First-principles data

Q: What does DFT (r2SCAN) give for MgGa2 on In2AsP(110)?
A: The interfacial energy is 0.37 J/m².

Q: What does r2SCAN+rVV10 give for P4<sub>2</sub>/mnm MgF<sub>2</sub>(101) with a P6<sub>3</sub>mc InN(10-10) overlayer?
A: The interfacial work of separation is 0.68 J/m², the shortest interatomic distance across the interface is 2.16 Å and the interface dipole barrier is -0.34 eV.